According to hybrid DFT (HSE06), a neutral Pt vacancy (site 2 of 4) in GaPt9Hf2 (P4/mmm) (24-atom cell) has a density of states N(E) averaged over approximately E_F ± 0.4 eV of 0.305 states/eV per atom.
According to rVV10, silicon diselenide (P21/c) has a length of lattice vector a of 6.277 Å, a unit-cell edge length b of 17.15 Å, a unit cell dimension c of 6.232 Å and a cell angle beta (conventional cell) of 100.9 °.
According to PBEsol+DMFT, vanadium substituting for Ga in delafossite copper gallium oxide (R-3m) (25% V) has a highest long-lived on-site d-electron moment in the paramagnetic (PM) phase of 2.866 Bohr magnetons and an instantaneous d-shell moment (maximum over sites) of 2.994 Bohr magnetons.
At the hybrid DFT (HSE06) level, Zn2Au5(100) surface (C2/c) (12.7 Å film) shows a work function of 4.62 eV.
According to DSH, a neutral Br vacancy (1-fold site) in NbOBr3 (P-421m) (40-atom cell) has a calculated gap between the highest occupied and lowest unoccupied levels of 2.062 eV, a total spin magnetic moment of the cell of 1 Bohr magnetons and a largest atomic spin magnetic moment of 0.341 Bohr magnetons.
At the r2SCAN+rVV10 level, a neutral Mn vacancy in Pt2MnSc (P4/mmm) (32-atom cell) shows a density of states N(E) averaged over approximately E_F ± 0.4 eV of 0.322 states/eV per atom, a spin polarisation near the Fermi level of -52.97 %, a total spin magnetic moment of the cell of 28.34 Bohr magnetons and a largest atomic spin magnetic moment of 4.141 Bohr magnetons.
According to DFT-PBEsol, the (110) surface of ZrPd2In (P4/mmm) (7.2 Å film) has a γ_surf of 1.20 J/m^2.
According to HISS, a thin (101)-oriented layer of ZnW4Ta5 (about 13 Å thick ({510} on the underlying cubic axes), with V for the outermost Ta) (remark: doubtful) has a work function of 3.81 eV.
At the DFT-PBEsol level, Rb3K3Cd6As4P2 (C2/m) shows a ΔE_f of -0.36 eV atom⁻¹.
According to DFT (r2SCAN), PtTaSi (F-43m) has a density of states N(E) averaged over approximately E_F ± 0.4 eV of 1.005 states/eV per atom.
At the rev-vdW-DF2 level, a two-dimensional crystal of ReWO6 (Amm2) (2 layers) shows a mean NN distance of 1.818 Å, a thickness between the outermost atoms of 13.47 Å and a mean interlayer distance of 7.149 Å.
According to DFT (r2SCAN), Si substituting for Al (next to 2 P and 2 Sb) in Al3P2Sb (I-4m2) (1 in 15) has a ΔE_sub of 1.95 eV.
According to rVV10, Pt substituting for Si in Nb3Si2 (P4/mbm) (1 in 12) (remark: doubtful: it includes the strain energy of another functional's geometry) has a ΔE_sub of 0.09 eV.
According to DFT-PBEsol, a neutral Ba vacancy in Mg4BaGeSi2 (P4/mmm) (32-atom cell) has a density of states N(E) averaged over approximately E_F ± 0.4 eV of 0.232 states/eV per atom.
At the HSE06+D3(BJ) level, a neutral S-on-Se antisite (site 5 of 5) in Ga7AlSe5S3 (P3m1) (48-atom cell, from the pure elements) (remark: doubtful: it includes the strain energy of another functional's geometry) shows an energy of formation of -0.34 eV.
According to HSE12s, HgCu2GeSSe3(010) surface (Cm) (4.0 Å film) has an E_vac − E_VBM of 6.41 eV.